Calculated properties

Task: estimate the DFT (r2SCAN) result for Dy₅B₂C₅ (space group #130).
Answer: elastic modulus c11 242 GPa, elastic modulus c12 56.7 GPa, elastic modulus c13 57.0 GPa, elastic modulus c33 246 GPa, elastic modulus c44 59.3 GPa and elastic modulus c66 93.6 GPa

Q: What does DFT (r2SCAN) give for MgCrO₄ (magnesium chromate(VI)) (space group #12)?
A: The elastic modulus c11 is 163 GPa, the elastic modulus c12 is 78.6 GPa, the elastic modulus c13 is 52.5 GPa, the elastic modulus c22 is 148 GPa, the elastic modulus c23 is 47.5 GPa and the elastic modulus c33 is 196 GPa.

Task: estimate the DFT (r2SCAN) result for Rh₃ErB₂ (space group #191).
Answer: elastic modulus c11 408 GPa, elastic modulus c12 121 GPa, elastic modulus c13 172 GPa, elastic modulus c33 329 GPa and elastic modulus c44 109 GPa

Task: estimate the r2SCAN+rVV10 result for Nb₂AgPS₁₀ (space group #15).
Answer: elastic modulus c44 17.7 GPa, elastic modulus c55 6.7 GPa, elastic modulus c66 12.4 GPa, elastic modulus c15 1.5 GPa, elastic modulus c25 -2.4 GPa and elastic modulus c35 -11.9 GPa

Task: estimate the r2SCAN+rVV10 result for C18H32N8O2 (space group P-1).
Answer: elastic modulus c11 23.9 GPa, elastic modulus c12 10.2 GPa, elastic modulus c13 14.6 GPa, elastic modulus c22 18.1 GPa, elastic modulus c23 7.1 GPa and elastic modulus c33 32.8 GPa

Task: estimate the r2SCAN+rVV10 result for Bi₂Sr₂O₂Te₃ (space group #12).
Answer: elastic modulus c46 -1.4 GPa

Q: What does r2SCAN+rVV10 give for C₁₈H₃₀CdN₄O₆S₂ (space group #2)?
A: The elastic modulus c44 is 3.5 GPa, the elastic modulus c55 is 8.3 GPa, the elastic modulus c66 is 8.3 GPa, the elastic modulus c14 is 1.7 GPa, the elastic modulus c15 is 1.0 GPa and the elastic modulus c16 is -5.4 GPa.

Task: estimate the r2SCAN+rVV10 result for zincblende aluminium antimonide.
Answer: elastic modulus c11 87.2 GPa, elastic modulus c12 42.4 GPa and elastic modulus c44 41.2 GPa
Experimentally, it has a C11 of 87.7 GPa (cubic), a C12 of 44.3 GPa (300 K) and a C44 of 41.5 GPa (300 K).

Task: estimate the r2SCAN+rVV10 result for MnCuBi₂Se₅ (space group #36).
Answer: elastic modulus c11 62.3 GPa, elastic modulus c12 7.5 GPa, elastic modulus c13 29.7 GPa, elastic modulus c22 36.2 GPa, elastic modulus c23 17.4 GPa and elastic modulus c33 54.5 GPa

Task: estimate the DFT (r2SCAN) result for Cu₄O₉P₂ (space group #62).
Answer: elastic modulus c44 25.5 GPa, elastic modulus c55 37.7 GPa and elastic modulus c66 62.0 GPa

Q: What does DFT (r2SCAN) give for CaCuScTe2Se (space group Cmcm)?
A: The elastic modulus c44 is 20.3 GPa, the elastic modulus c55 is 24.5 GPa and the elastic modulus c66 is 37.3 GPa.

Q: What does r2SCAN+U give for PtMnO₄ (space group #14)?
A: The elastic modulus c46 is -43.6 GPa.

Task: estimate the DFT (r2SCAN) result for Sn₂AuAg₂ (space group #2).
Answer: elastic modulus c44 21.0 GPa, elastic modulus c55 10.1 GPa, elastic modulus c66 12.2 GPa, elastic modulus c14 4.5 GPa, elastic modulus c15 0.0 GPa and elastic modulus c16 0.0 GPa

Q: What does DFT (r2SCAN) give for GaAu₅Y₆ (space group #71)?
A: The elastic modulus c44 is 36.7 GPa, the elastic modulus c55 is 29.5 GPa and the elastic modulus c66 is 39.3 GPa.

Q: What does r2SCAN+rVV10 give for C₁₀H₄Br₄N₂ (space group #2)?
A: The elastic modulus c11 is 23.6 GPa, the elastic modulus c12 is 8.6 GPa, the elastic modulus c13 is 3.2 GPa, the elastic modulus c22 is 18.7 GPa, the elastic modulus c23 is 4.7 GPa and the elastic modulus c33 is 20.9 GPa.

Q: What does r2SCAN+rVV10 give for VTe (vanadium monotelluride) (space group #129)?
A: The elastic modulus c11 is 53.3 GPa, the elastic modulus c12 is 30.3 GPa, the elastic modulus c13 is 11.2 GPa, the elastic modulus c33 is 33.4 GPa, the elastic modulus c44 is 15.2 GPa and the elastic modulus c66 is 35.1 GPa.